Computed values

Si4CSn3 (Pmm2); HLE17; theoretical band gap: 0.00 eV
LaBiO3 (R-3), (0001) surface plane, 9.9 Å slab; vdW-DF-cx (remark: doubtful); theoretical band gap: 1.80 eV